Simulation summary

LaPtSb (space group F4̄3m) | r2SCAN meta-GGA | formation energy -1.30 eV per atom
FePt₆Zn (space group P4/mmm) | r2SCAN meta-GGA | formation energy -0.34 eV per atom
TiOsGe (space group Ima2) | r2SCAN meta-GGA | formation energy -0.58 eV per atom
Na₂Pb₂Ge₂O₇ (space group P3̄) | r2SCAN meta-GGA | formation energy -1.73 eV per atom
WMo (space group Fd3̄m) | r2SCAN meta-GGA | formation energy 0.00 eV per atom
Cu6Ga5 (space group Cm) | r2SCAN meta-GGA | formation energy -0.01 eV per atom
vanadium monotelluride (VTe) (space group P4/nmm) | r2SCAN+rVV10 | formation energy -0.33 eV per atom
stannite Ag₂CdGeSe₄ | HSE06 hybrid DFT | formation energy -0.41 eV per atom